Sn₂Ge₅Si [R3m] was studied in DFT (r2SCAN) (remark: without LO-TO splitting), where its maximum zone-center phonon frequency (no LO-TO splitting) equals 348 cm⁻¹.

Within PET-OMAD-S (machine-learned potential), Ga5Al2P3Sb4 [R3m] (remark: without LO-TO splitting) is found to have a maximum zone-center phonon frequency (no LO-TO splitting) of 420 cm⁻¹.

BaAg2GeSSe3 [P1] (+2% uniaxial strain along [100], other dimensions held) was studied in hybrid DFT (HSE06) (remark: without LO-TO splitting), where its maximum zone-center phonon frequency (no LO-TO splitting) equals 370 cm⁻¹.

Within DFT (r2SCAN), KAuSe [Cmcm] (remark: without LO-TO splitting) is found to have a maximum zone-center phonon frequency (no LO-TO splitting) of 230 cm⁻¹.

V5Ru [Cmmm] was studied in DFT (PBEsol) (remark: without LO-TO splitting), where its maximum zone-center phonon frequency (no LO-TO splitting) equals 308 cm⁻¹.

ZrRhBi [F-43m] (+2% biaxial strain in the (001) plane, other dimensions held) was studied in DFT (PBEsol) (remark: without LO-TO splitting), where its maximum zone-center phonon frequency (no LO-TO splitting) equals 182 cm⁻¹.

Within PET-OMAD-S (machine-learned potential), Sr₃CuAg₂As₃ [R32] (remark: without LO-TO splitting) is found to have a maximum zone-center phonon frequency (no LO-TO splitting) of 225 cm⁻¹.

Within PET-OMat-S (machine-learned potential), Os₂N [P6₃/mmc] (remark: without LO-TO splitting) is found to have a maximum zone-center phonon frequency (no LO-TO splitting) of 377 cm⁻¹.

Within PET-OMat-S (machine-learned potential), La₂PtAu [P4/mmm] (remark: without LO-TO splitting) is found to have a maximum zone-center phonon frequency (no LO-TO splitting) of 123 cm⁻¹.

Cr3Si-type Mo₃Sn (-2% biaxial strain parallel to (001)) was studied in CHGNet 0.3.0 (machine-learned potential) (remark: without LO-TO splitting), where its maximum zone-center phonon frequency (no LO-TO splitting) equals 185 cm⁻¹.

Within hybrid DFT (HSE06), MnTlAl2 [I4/mmm] (remark: not the ground state; without LO-TO splitting) is found to have a maximum zone-center phonon frequency (no LO-TO splitting) of 214 cm⁻¹.

BaAu3Ga2 [P6/mmm] was studied in DFT (r2SCAN) (remark: without LO-TO splitting), where its maximum zone-center phonon frequency (no LO-TO splitting) equals 169 cm⁻¹.

Within DFT (LDA), SnSTe [I212121] (remark: doubtful: it relaxed to a cell whose proportions differ from the given one's by over 8%; without LO-TO splitting) is found to have a maximum zone-center phonon frequency (no LO-TO splitting) of 317 cm⁻¹.

Within hybrid DFT (HSE06), HfPdCuIn [F4̄3m] (+4.5% biaxial strain parallel to (110)) (remark: without LO-TO splitting) is found to have a maximum zone-center phonon frequency (no LO-TO splitting) of 168 cm⁻¹.

Within DFT (PBEsol), Cd₇Sn [Fm3̄m] (lattice parameters set to Ag₇Sn values) (remark: without LO-TO splitting) is found to have a maximum zone-center phonon frequency (no LO-TO splitting) of 212 cm⁻¹.

Within DFT (PBEsol), Hf₂ZrTi₃N₆ [C2/m] (pressurized to 6 GPa) (remark: without LO-TO splitting) is found to have a maximum zone-center phonon frequency (no LO-TO splitting) of 578 cm⁻¹.